Task: estimate the DFT (PBEsol) result for the Σ = 11 (332) symmetrical tilt boundary about [1-10] in f.c.c. rhodium (remark: not checked against measurements).
Answer: interfacial work of separation 4.02 J m⁻²